Simulation summary

When the NH₃-facilitated reaction of water with SiH(OH)₂-SiH₃ (a silicon cluster model) that breaks the Si–Si bond in aqueous solution (3 extra explicit H2O, [etchant] = 1 M, associative pathway) is calculated with ωB97M-V/SMD//B3LYP-D4 (remark: this method missed its lab check), the electronic energy of the third intermediate relative to the separated reactants (with the bond broken and a new group on the center) is -52.6 kJ/mol, the electronic energy of the fourth transition state relative to the separated reactants (H transfer) is -39.4 kJ/mol and the electronic energy of the product complex relative to the separated reactants is -152.8 kJ/mol. When the aqueous Si-O bond scission in Si(NH₂)₃-OSiH₃, a silicon oxynitride cluster, by 2 HF (associative reaction path, 1 M etchant as a preformed complex, 3 added explicit waters) is calculated with ωB97M-V/SMD//B3LYP-D4 (remark: this method missed its lab check), the electronic energy of the third intermediate relative to the separated reactants (adduct) is -199.5 kJ/mol, the electronic energy of the fourth transition state relative to the separated reactants (Si-O breaks) is -116.4 kJ/mol and the electronic energy of the product complex relative to the separated reactants is -162.0 kJ/mol. When Si-N bond breaking by H₃PO₄(aq) in SiCN modeled as a SiF₃-N(CH₃)₂ cluster (3 extra explicit H2O, [etchant] = 1 M, associative pathway) is calculated with ωB97M-V/SMD//B3LYP-D4 (remark: this method missed its lab check), the electronic energy of the third intermediate relative to the separated reactants (adduct) is -138.1 kJ/mol and the electronic energy of the product complex relative to the separated reactants is -180.4 kJ/mol. We ran ωB97M-V/SMD//B3LYP-D4 on the aqueous cleavage of the Ta-O bond of TaO(OH)2-OTaO(OH)2 (a cluster model of Ta2O5) by oxalic acid (3 further explicit waters, etchant at 1 mol/L, a path on which the metal first binds the new group) (remark: this method missed its lab check; includes the metal's uptake of water; the metal may hold too few waters; forms with a further bridge, which can be much lower, were left out) and found that its electronic energy of the third intermediate relative to the separated reactants (with the bond whole and a new group other than water on the metal) is -205.2 kJ/mol, its electronic energy of the fourth transition state relative to the separated reactants (Ta-O breaks) is -168.2 kJ/mol and its electronic energy of the product complex relative to the separated reactants is -187.7 kJ/mol.